DFT results

Task: estimate the r²SCAN+rVV10 result for Sc5Ni2Bi (space group P4/mmm).
Answer: mass density 5.80 g/cm^3, cohesive energy 4.62 eV/atom and DOS at E_F 0.714 per eV per atom

Task: estimate the r²SCAN result for Hf6CoSb2 (space group P-62m).
Answer: mass density 12.42 g/cm^3, energy relative to competing phases -48 meV atom⁻¹, cohesive energy 5.84 eV/atom and DOS at E_F 0.54 per eV per atom